Relaxed structures from a DFT study of the aqueous cleavage of the Ge-O bond of GeH2(SiH3)-OH (a cluster model of SiGe) by water; 3 further explicit waters

They can include metastable forms and fragments. Learned potentials proposed many of the starting structures.

The reactants' complex (1 Ge, 14 H, 5 O and 1 Si atoms, singlet), relaxed in B3LYP-D4 in a continuum of water:
21
pbc="F F F"
Si -0.376 -0.967 2.057
Ge -0.763 -2.325 0.12
O -0.532 -1.304 -1.385
O -0.406 2.711 0.092
O 2.098 1.632 0.15
O 1.99 -0.387 -1.67
O -2.03 0.971 -1.234
H -0.631 -1.768 3.283
H 1.03 -0.491 2.073
H -1.288 0.203 2.042
H 0.27 -3.45 -0.067
H -2.195 -2.9 0.062
H -1.096 -0.489 -1.348
H -0.324 3.562 -0.364
H 0.514 2.34 0.115
H 2.247 1.234 1.021
H 2.097 0.868 -0.484
H 1.072 -0.761 -1.579
H 2.585 -1.127 -1.477
H -1.464 1.622 -0.744
H -2.797 0.825 -0.661

The products' complex (1 Ge, 14 H, 5 O and 1 Si atoms, singlet), relaxed in B3LYP-D4 in a continuum of water:
21
pbc="F F F"
Si 1.693 1.495 -0.204
Ge 2.293 -0.792 0.188
O -0.833 -0.882 2.328
O 0.772 -1.8 0.366
O -2.065 0.799 -1.532
O -0.806 -1.604 -1.851
O -2.109 1.224 1.164
H 0.919 1.611 -1.465
H 0.873 2.006 0.922
H 2.929 2.314 -0.317
H 3.011 -1.019 1.53
H 3.11 -1.41 -0.968
H -1.436 -1.596 2.581
H -0.249 -1.268 1.62
H 0.214 -1.752 -0.453
H -1.508 1.493 -1.915
H -2.065 0.983 -0.557
H -1.253 -0.721 -1.773
H -0.27 -1.544 -2.656
H -1.651 0.462 1.605
H -1.57 1.998 1.387

An intermediate (1 Ge, 14 H, 5 O and 1 Si atoms, singlet), relaxed in B3LYP-D4 in a continuum of water:
21
pbc="F F F"
Si -2.944 -0.709 -1.27
Ge -0.854 -0.166 -0.258
O -0.458 -2.19 0.384
O -0.872 1.886 -0.922
O 1.914 -1.868 1.341
O 1.471 2.605 -0.122
O 2.412 0.607 1.117
H -2.706 -1.169 -2.661
H -3.597 -1.79 -0.492
H -3.809 0.496 -1.284
H 0.448 -0.288 -1.043
H -0.791 0.305 1.195
H 2.581 -2.34 0.821
H -1.041 -2.507 1.094
H 0.043 2.249 -0.633
H 2.064 2.782 -0.868
H 0.485 -2.143 0.783
H -1.539 2.442 -0.486
H 1.885 1.782 0.384
H 3.161 0.866 1.672
H 2.147 -0.848 1.246
